Computed values

At the r²SCAN+U level, Ni5SiO7 (R3m) shows a density of 5.90 g/cm³ and an energy above competing phases of 27 meV/atom.

According to r2SCAN, BeCN2 (Pnma) has a density of 2.15 g/cm³, an energy above competing phases of 43 meV/atom and a cohesive energy of 5.79 eV/atom.

According to r2SCAN, Al2RuMg (Fm-3m) has a density of 5.05 g/cm³, a cohesive energy of 4.11 eV/atom and a states at Fermi level of 0.568 per eV per atom.

At the HSE06 level, Ga17BiLa6Ca6O6S36 (P1) shows a density of 3.83 g/cm³.

At the r²SCAN+rVV10 level, KSn30TcSe32 (P1) shows a density of 5.95 g/cm³ and a cohesive energy of 3.57 eV/atom.

At the r2SCAN level, W2ScCuO8 (C2/c) shows a density of 7.36 g/cm³, an energy above competing phases of -3 meV/atom and a cohesive energy of 6.29 eV/atom.

At the r2SCAN level, CoSeS (P213) shows a density of 6.07 g/cm³, an energy above competing phases of 24 meV/atom, a cohesive energy of 3.78 eV/atom and a states at Fermi level of 0.29 per eV per atom.

According to r²SCAN+rVV10, In2GaAlN4 (R3m) has a density of 6.06 g/cm³, an energy above competing phases of 118 meV/atom and a cohesive energy of 4.46 eV/atom.

According to r2SCAN, NaLi2Sc5W10Mo2 (P4mm) has a density of 9.85 g/cm³, a cohesive energy of 5.71 eV/atom and a states at Fermi level of 0.583 per eV per atom.

At the PBEsol level, ScRuSi (P-62m) shows a density of 6.40 g/cm³, an energy above competing phases of -98 meV/atom and a states at Fermi level of 0.29 per eV per atom.

According to r2SCAN, Al5IrZr (P4/mmm) has a density of 5.84 g/cm³, an energy above competing phases of 20 meV/atom, a cohesive energy of 5.09 eV/atom and a states at Fermi level of 0.31 per eV per atom.

According to r2SCAN, Cu29Se16 (P1) has a density of 6.41 g/cm³, an energy above competing phases of 28 meV/atom, a cohesive energy of 3.55 eV/atom and a states at Fermi level of 0.34 per eV per atom.

According to r2SCAN, Mn6NbGe6 (P6/mmm) has a density of 7.88 g/cm³, a cohesive energy of 3.96 eV/atom and a states at Fermi level of 0.243 per eV per atom.

In the lab, CdTe (F-43m) shows a density of 5.86 g/cm³ (300 K). In the lab, CdTe (ZnS type, F-43m) shows a cohesive energy of 99 kcal/mol (atomization enthalpy at 298 K, thermochemical cycle). At the r²SCAN+rVV10 level, rock salt CdTe shows a density of 7.20 g/cm³, an energy above competing phases of 125 meV/atom, a cohesive energy of 2.29 eV/atom and a states at Fermi level of 0.43 per eV per atom.

At the r2SCAN level, Bi2MnZr4 (I4/mcm) shows a density of 8.32 g/cm³, an energy above competing phases of -31 meV/atom, a cohesive energy of 4.77 eV/atom and a states at Fermi level of 0.41 per eV per atom.

According to r²SCAN+rVV10, Sn16Cu15I (R-3m) has a density of 8.00 g/cm³, an energy above competing phases of 35 meV/atom, a cohesive energy of 3.72 eV/atom and a states at Fermi level of 0.33 per eV per atom.